Computed values

SrCaHf2O6 (P4/mmm) was studied in PBE, where its volume per atom equals 14.0 Å³/atom.